Calculated properties

Cu (space group Fm-3m), substitutional P-P pair on Cu sites, 108-site supercell, 3.11 Å apart, on lattice sites 2.53 Å apart, sharing 4 host neighbours by r²SCAN -> change in the relaxation volume on pairing 1.9 Å³, largest displacement of a host atom 0.08 Å, Bader charge of P -0.55 e, shortest P-Cu distance 2.32 Å, displacement of P off the lattice site 0.29 Å